Computed values

intermetallic Ca4CuZn (space group #123) by r²SCAN → density of states within about 0.2 eV of the Fermi level 0.908 states/eV per atom, Drude plasma energy (mean over directions) 4.392 eV, Drude plasma energy (in the basal plane) 4.296 eV, Drude plasma energy (along c) 4.579 eV, resistivity times mean free path, ρλ (mean over directions) 14.83 10⁻¹⁶ Ω m², resistivity times mean free path, ρλ (in the basal plane) 15.04 10⁻¹⁶ Ω m²
intermetallic TaPd2Cu (space group #139) by r2SCAN+SOC → density of states within about 0.2 eV of the Fermi level 0.471 states/eV per atom, mean Fermi velocity 2.641 10⁵ m/s
intermetallic Mo2IrNi (space group #65) by HSE → density of states within about 0.2 eV of the Fermi level 0.582 states/eV per atom, mean Fermi velocity 5.057 10⁵ m/s
intermetallic TaIrCu2 (space group #139) by HSE → density of states within about 0.2 eV of the Fermi level 0.400 states/eV per atom, mean Fermi velocity 5.852 10⁵ m/s